r2SCAN run on HfZrAsP (P63mc), Se substituting for P, 1 in 8 finished: substitution energy = 0.8 eV
HSE12s run on YSc2Ni3 (P4/mmm), (110) surface, 6.8 Å film (remark: doubtful) finished: density of states within about 0.2 eV of the Fermi level = 0.617 states/eV per atom
r2SCAN+D3(BJ) run on monoclinic MoWSnS6 (Cm), 2D slab, 2L finished: cleavage energy = 0.4 J/m2
r2SCAN+D4 run on monoclinic ordered Cd0.4Hg0.2Zn0.4S (Cm), neutral vacant cadmium site (Va_Cd) (site 2 of 2), 30-site supercell, all Δμ = 0 relative to the elemental phases finished: formation energy = 4.3 eV
PET-OMAD-S (machine-learned potential) run on monoclinic Bi5As3Se12 (Pm) (remark: doubtful: it relaxed to a cell whose proportions differ from the given one's by over 8%) finished: volume = 26 Å³/atom
PBEsol run on orthorhombic Pt2FeV (100) surface (Pmmn), 4.3 Å slab (remark: doubtful) finished: density of states within about 0.2 eV of the Fermi level = 1.022 states/eV per atom, spin polarisation near the Fermi level = -27.19 %, largest spin moment on one atom = 2.825 μB
vdW-DF2 run on tetragonal Fe4MoV5 (110) surface (P4/mmm), 6.2 Å slab (remark: doubtful) finished: net magnetic moment = 0.2 μB/atom
r2SCAN run on monoclinic Zn6TeSe5 (C2) (remark: doubtful) finished: hole mass (harmonic mean over directions) = 0.393 m_e
r2SCAN run on tetragonal ordered K0.5Na0.5MgBi (P4mm), tellurium-on-bismuth substitution (Te_Bi) (site 1 of 2), 1 of 8 replaced finished: lattice constant a = 4.832 Å, lattice constant c = 8.180 Å, mean distance from the doped site to its 4 nearest neighbours = 2.969 Å, change in volume per atom = 0.915 %
vdW-DF run on Cd4OF6 (P42/nmc), neutral Cd vacancy, 44-atom cell finished: net spin moment of the cell = 2 μB, largest spin moment on one atom = 0.924 μB
HSE06 run on orthorhombic SnTiS3Se (110) surface (Imm2), 5.0 Å slab finished: calculated band gap = 0.0 eV
PET-MAD-S 1.6 (machine-learned potential) run on orthorhombic Zn2Pd8As (Immm), neutral vacant palladium site (Va_Pd) (next to 8 Pd and 4 Zn), 33-site supercell, all Δμ = 0 relative to the elemental phases finished: formation energy = 0.7 eV
PBEsol run on tetragonal Ni14MnTa (P4/mmm), neutral vacant nickel site (Va_Ni) (site 2 of 5), 32-site supercell, all Δμ = 0 relative to the elemental phases finished: formation energy = 1.3 eV
PBEsol run on monoclinic Al5Cu2AgCo2 (010) surface (Cm), 4.0 Å slab finished: work function = 4.5 eV
PBEsol run on Ga4Al3P2As5 (R3m), In substituting for Ga (site 3 of 4), 1 in 12 (remark: doubtful: it relaxed to a cell whose proportions differ from the given one's by over 8%) finished: substitution energy = 0.4 eV
r2SCAN run on tetragonal NiCo2Ir (P4/mmm), manganese-on-cobalt substitution (Mn_Co), 6.25% Mn substitution finished: density of states within about 0.4 eV of the Fermi level = 0.862 states/eV per atom, spin polarisation near the Fermi level = -37.04 %, net spin moment of the cell = 45.54 μB, largest spin moment on one atom = 3.565 μB
PBEsol run on tetragonal Pd6VSb (P4/mmm), neutral vacant palladium site (Va_Pd) (next to 8 Pd and 4 Sb), supercell of 32 atoms finished: density of states within about 0.4 eV of the Fermi level = 0.834 states/eV per atom, spin polarisation near the Fermi level = 40.34 %, net spin moment of the cell = 5.479 μB, largest spin moment on one atom = 1.265 μB
r2SCAN run on orthorhombic InTi (110) surface (Pmma), 10.2 Å slab finished: mean distance to the nearest neighbour = 2.842 Å, distance between the film's outermost nuclei = 9.112 Å, shortest distance between two atoms = 2.786 Å
rVV10 run on Rb2Cu2ZrS4 (P-1) finished: calculated gap between filled and empty levels = 0.000 eV
r2SCAN run on Sr4SbP2 (I-42d), As substituting for Sb, 1 in 4 finished: density of states within about 0.4 eV of the Fermi level = 0.785 states/eV per atom
PET-MAD-S 1.6 (machine-learned potential) run on trigonal MoN (P3m1), germanium-on-molybdenum substitution (Ge_Mo), 1 of 18 replaced finished: substitution energy = 1.8 eV
SG4 run on L12 InPt3 (311) surface, 3.6 Å slab (remark: doubtful: it includes the strain energy of another functional's geometry) finished: surface energy = 1.8 J/m2
PBEsol run on hexagonal SnTi2N (P6_3/mmc), arsenic-on-tin substitution (As_Sn), 1 of 8 replaced (remark: doubtful) finished: substitution energy = -0.2 eV
PBEsol run on SnBa3Cl2, (010) surface slab, ~10 Å thick, indexed on the ordered crystal's axes, outermost Ba replaced by Pb finished: calculated band gap = 0.0 eV
r2SCAN+rVV10 run on tetragonal Pt8Mn (I4/mmm), neutral vacant platinum site (Va_Pt) (next to 1 Mn and 11 Pt), supercell of 27 atoms finished: density of states within about 0.4 eV of the Fermi level = 1.079 states/eV per atom, spin polarisation near the Fermi level = 16.70 %, largest spin moment on one atom = 4.154 μB
MS-B86bl run on monoclinic TaZr3Se7Te (Cm), 2D slab, 2L finished: density of states within about 0.2 eV of the Fermi level = 0.337 states/eV per atom
LDA+U run on paramontroseite VO2 finished: density of states within about 0.4 eV of the Fermi level = 0.389 states/eV per atom, spin polarisation near the Fermi level = 100 %, largest spin moment on one atom = 1.142 μB
PBEsol run on tetragonal ordered Zr4NiAl0.5Ga0.5 (P422) finished: volume = 19 Å³/atom
PBEsol+DMFT run on monoclinic BiRuSb (P2_1/c) finished: calculated band gap = 0.0 eV
r2SCAN run on Ag2CdSnS3Se (Cm), Co substituting for Ag, 1 in 8 (remark: doubtful: the moment doesn't fit the electron count, so bands are partly filled on this k-mesh) finished: calculated widest gap near the Fermi level = 0.273 eV, calculated gap between filled and empty levels = 0.000 eV
r2SCAN run on tetragonal CdBeSi2P4 (I-4) finished: volume = 19 Å³/atom
SevenNet-l3i5 (machine-learned potential) run on Sc2NbSi2 (P4/mbm) finished: formation energy = -0.7 eV/atom